First-principles data

[PBEsol on HSE06 geometries] GaN, Au at an interstitial site, charge 0, spin 1/2, about C1 symmetry, nucleus: N with 4 Ga at 1.93 to 1.98 Å, 3.08 Å from the atom with the most spin: isotropic hyperfine parameter A_iso of ¹⁴N = 25.5 MHz, dipolar hyperfine coupling T of ¹⁴N (A∥ = A_iso + 2T) = 2.15 MHz, spin-up minus spin-down electron count in the atom's Voronoi cell = 0.053 electrons
[DD-PBE0 on HSE06 geometries] AlN, defect pair of a substitutional Zr impurity at the Al site and a substitutional S impurity at the N site, charge 0, spin 1, about C3v symmetry, nucleus: N with 3 Al at 1.83 to 1.87 Å and 1 Zr at 2.12 Å, 2.12 Å from the atom with the most spin, mean of 3 alike: isotropic hyperfine parameter A_iso of ¹⁴N = -1.13 MHz, dipolar hyperfine coupling T of ¹⁴N (A∥ = A_iso + 2T) = 1.21 MHz, ¹⁴N nuclear quadrupole coupling constant = -0.97 MHz, spin-up minus spin-down electron count in the atom's Voronoi cell = 0.066 electrons
[DD-PBE0 on HSE06 geometries] beta-N₄Si₃, defect pair of a substitutional Hf impurity at the Si site and a substitutional Ge impurity at the Si site, charge -1, spin 1/2, about C1 symmetry, nucleus: N with 3 Si at 1.72 to 1.76 Å, 3.18 Å from the atom with the most spin (remark: this charge is never the stable one): isotropic hyperfine parameter A_iso of ¹⁴N = 34.3 MHz, dipolar hyperfine coupling T of ¹⁴N (A∥ = A_iso + 2T) = 1.82 MHz, ¹⁴N nuclear quadrupole coupling constant = -2.09 MHz, spin-up minus spin-down electron count in the atom's Voronoi cell = 0.064 electrons
[r²SCAN on HSE06 geometries] zinc-blende BN, substitutional Cu impurity at the B site, charge -1, spin 1/2, about Cs symmetry, nucleus: N with 3 B at 1.49 to 1.51 Å and 1 Cu at 1.82 Å, 1.82 Å from the atom with the most spin (remark: in a test radical the isotropic part was over 25% off the all-electron value): isotropic hyperfine parameter A_iso of ¹⁴N = 5.79 MHz, dipolar hyperfine coupling T of ¹⁴N (A∥ = A_iso + 2T) = 4.73 MHz